## ordered In0.5Ga0.5 in R-3m
PBEsol results
mean Fermi velocity: 13.98 10⁵ m/s
energy relative to the CsCl type structure: 6.06 meV/atom

## Sn in R-3m
PBEsol results
remark: doubtful
mean Fermi velocity: 14.07 10⁵ m/s

## V2MoRu in Fm-3m, under 6 GPa pressure
SCAN results
remark: doubtful
mean Fermi velocity: 3.176 10⁵ m/s

## In3Bi in Fm-3m
PBE results
remark: doubtful
mean Fermi velocity: 9.765 10⁵ m/s

## NiSe in P4_2/mmc, under uniaxial strain of +3% in the [001] direction
r2SCAN+SOC results
mean Fermi velocity: 1.611 10⁵ m/s

## NaTlSe2 in I-4m2
r²SCAN results
remark: doubtful
mean Fermi velocity: 8.201 10⁵ m/s

## Heusler MnCo2Sb in Fm-3m
PW91 results
mean Fermi velocity: 5.861 10⁵ m/s
largest spin moment on one atom: 3.455 μB

## CuSnO2 in P4mm
LDA results
mean Fermi velocity: 3.589 10⁵ m/s

## ZrSeTe in P3m1, using the PtSeTe cell parameters
PBE+D3(BJ) results
mean Fermi velocity: 4.117 10⁵ m/s
Drude plasma energy (mean over directions): 2.577 eV
Drude plasma energy (in the basal plane): 2.827 eV
Drude plasma energy (along c): 1.982 eV
resistivity times mean free path, ρλ (mean over directions): 36.08 10⁻¹⁶ Ω m²
resistivity times mean free path, ρλ (in the basal plane): 30.52 10⁻¹⁶ Ω m²

## PtTe2 in P-3m1, -2% biaxial strain in the (10-10) plane
PBE+D3(BJ) results
remark: doubtful
mean Fermi velocity: 5.491 10⁵ m/s

## SrPb3 in Pm-3m
LDA results
remark: doubtful
mean Fermi velocity: 5.678 10⁵ m/s

## NiAg3 in P4/mmm, -1% uniaxial strain along [110]
PBEsol results
mean Fermi velocity: 5.392 10⁵ m/s
energy relative to the unstrained cell: 0.321 meV/atom
uniaxial stress, positive in tension: -0.700 GPa

## RuGe in P63/mmc, started as NiAs type
PBE results
remark: doubtful
mean Fermi velocity: 1.975 10⁵ m/s

## BaPtGe in P-6m2, using the BaPtSb cell parameters
TPSS results
remark: doubtful
mean Fermi velocity: 3.500 10⁵ m/s

## Ga-I
PBEsol results
remark: doubtful
mean Fermi velocity: 7.693 10⁵ m/s

## CoZnTe2 in P3m1, -1.5% biaxial strain in the (11-20) plane
PBE results
mean Fermi velocity: 3.199 10⁵ m/s
largest spin moment on one atom: 1.652 μB
energy relative to the unstrained cell: 3.084 meV/atom
mean in-plane stress, positive in tension: -1.125 GPa